ferroelectric orthorhombic (Pca2_1) Hf0.5Zr0.5O2(111) sandwiched between short-circuited Rh(111) electrodes, 6 cation planes thick, ordered alloy, fcc Rh strained to fit the film, abrupt single-domain model, polarization counted from cubic fluorite, with 1/2 N added for each outermost cation at its top interface, polarized away from the top interface, at the interface that the polarization points away from by r2SCAN+rVV10 (remark: not checked against measurements) => interfacial N–Rh contact density (N in the film, Rh in the electrode) 13.3 per nm², smallest interatomic separation between film-side N and electrode-side Rh 1.87 Å, average N(film)–Rh(electrode) bond length 1.91 Å, interfacial O–Rh contact density (O in the film, Rh in the electrode) 4.4 per nm², smallest interatomic separation between film-side O and electrode-side Rh 2.03 Å, average O(film)–Rh(electrode) bond length 2.07 Å